Compound	Symmetry	Theory	Density of states at the Fermi level [per eV per atom]
ScPtGe	Pnma	r2SCAN	0.37